DFT results

compound	space group	system	method	remark	result	observed
cubic palladium diselenide	Pa-3, cubic	point defect Te_{Se}, substitution level 1/16	r²SCAN	-	density of states within about 0.4 eV of the Fermi energy 0.549 states/eV per atom	-
potassium yttrium tetrafluoride	-	(11-20)-oriented slab, roughly 8 angstroms thick, using the ordered phase's crystallographic axes, outermost potassium atoms replaced by cesium	PBE	-	E_vac − E_VBM 7.36 eV	-
HfWCN	P3m1	-	PBE	-	density of states within about 0.4 eV of the Fermi energy 0.369 states/eV per atom	-
rhombohedral Cd1 Mg2 O5 Zn2	R3m, rhombohedral	point defect Mn_{Zn} (site 1 of 2), 25% Mn substitution	PBE	doubtful: the moment doesn't fit the electron count, so bands are partly filled on this k-mesh	M_tot per cell 4.812 μ_B; maximum local spin moment 4.246 μ_B	-
orthorhombic La1 S3 Sc2	Immm, orthorhombic	-	SevenNet-l3i5 (machine-learned potential)	-	ΔE_f -1.95 eV atom⁻¹	-
(100) monoclinic Co1 Pd1 Si2 surface	P21, monoclinic	slab thickness = 13.9 Å	MACE-MPA-0 (machine-learned potential)	-	surface energy per unit area 1.10 J/m2	-
(010) orthorhombic Ir3 O8 Ru1 surface	Cmmm, orthorhombic	slab thickness = 9.5 Å	PBEsol	-	surface energy per unit area 1.70 J/m2	-
cubic B1 Ga3 P4	P-43m, cubic	-	SevenNet-0 (machine-learned potential)	-	modulus of rigidity (Hill average) 36.54 GPa; Hill-averaged Young's modulus 95.74 GPa; ω_max(Γ) of the simulation cell 500.5 1/cm; mixing energy relative to BP and GaP in the F-43m structure 115.4 meV atom⁻¹; ν_H 0.310; empirical-model Hv 5.517 GPa	-
orthorhombic Co5 Fe1 Ni1 Pt1	Immm, orthorhombic	-	EAM (force field)	-	modulus of rigidity (Hill average) 55.52 GPa; Hill-averaged Young's modulus 151.0 GPa; ω_max(Γ) of the simulation cell 307.2 1/cm; mixing energy relative to PtFeNi6 and PtFeCo6 in the Fm-3m structure 0.771 meV atom⁻¹	-
sinoite (disilicon dinitride oxide)	-	point defect S_{N}, substitution level 1/12	SevenNet-l3i5+D3(BJ) (machine-learned potential)	-	ΔE_sub 3.53 eV	-
tetragonal Ge1 O8 Si1 Zr2	I-4, tetragonal	neutral point defect V_{O} (next to 1 Ge), relative to the pure elements, supercell of 24 atoms	r²SCAN	doubtful: it includes the strain energy of another functional's geometry	defect formation energy 4.28 eV	-
AlGa2N3	Imm2	-	PBEsol	-	ΔE_f -0.87 eV atom⁻¹	-
orthorhombic Ag1 H4 Li1 N2	Fdd2, orthorhombic	-	r²SCAN	-	calculated VBM–CBM gap 3.00 eV	-
monoclinic magnesium metasilicate	C2/m, monoclinic	-	PBE	-	ΔE_f -2.59 eV atom⁻¹	MgSiO3 (α1): formation enthalpy -1548.9 kJ/mol (298 K)
trigonal Se1 Te1 Zn2	P3m1, trigonal	neutral point defect V_{Zn} (next to 1 Se and 3 Te), supercell size: 36 atoms	PBE	-	mean radial displacement of the defect's first coordination shell (positive outward) -0.208 angstrom; max. displacement of host atoms 0.238 angstrom	-
triclinic Ge2 O8 Si1 Sn1	P1, triclinic	-	LAK	doubtful: it includes the strain energy of another functional's geometry	mixing energy relative to GeSiO4 and GeSnO4 in the C2 structure -3.295 meV atom⁻¹	-